Compound, Space group, System, Theory, Remark, Surface energy per unit area [J/m^2]
Ba1 Cd2 Cs2 Se4 (010) surface, C2/m, 6.7 Å slab, DFT-r2SCAN, -, 0.50
Fe2 Ir1 Rh6 (001) surface, C2/m, 12.9 Å slab, r2SCAN+rVV10, doubtful: it includes the strain energy of another functional's geometry, 2.59
zircon-type holmium orthophosphate (110) surface, -, 4.9 Å slab, DFT-PBEsol, -, 0.74
N1 O1 Sc2 (001) surface, C2/c, 11.1 Å slab, WC, doubtful: it includes the strain energy of another functional's geometry, 1.48
Ca1 O4 Pu1 (11-20) surface, R-3m, 5.8 Å slab, DFT-PBEsol, -, 0.94
Cu1 Ge1 Si1 Ti1 (101) surface, P4/nmm, 10.0 Å slab, BEEF-vdW, doubtful: it includes the strain energy of another functional's geometry, 1.78
Al2 Mo1 O6 (100) surface, P4_2/mnm, 9.0 Å slab, MS1, doubtful: it includes the strain energy of another functional's geometry, 1.08
CuGe2As3, Imm2, "(010) surface, 11.8 Å film", DFT-r2SCAN, -, 0.74
Dy1 Ir2 Si2 (100) surface, I4/mmm, 4.0 Å slab, PET-OMat-S (machine-learned potential), -, 1.92
Cu1 Ir2 Sc3 (100) surface, Cmmm, 9.1 Å slab, DFT (LDA), doubtful: it includes the strain energy of another functional's geometry, 1.91
ordered Ta0.2Nb0.8Ru (110) surface, P4/m, 10.1 Å slab, DFT-r2SCAN, -, 2.53
lithium zinc orthogermanate (110) surface, Pmn2_1, 8.2 Å slab, HISS, doubtful: it includes the strain energy of another functional's geometry, 0.77